DFT results

Fe4Ni15Zn (space group P4/mmm, no. 123) | r²SCAN + spin-orbit coupling | magnetocrystalline anisotropy energy per unit volume -0.21 MJ/m³ | MCA energy -0.015 meV per magnetic atom | net spin magnetization 1.20 T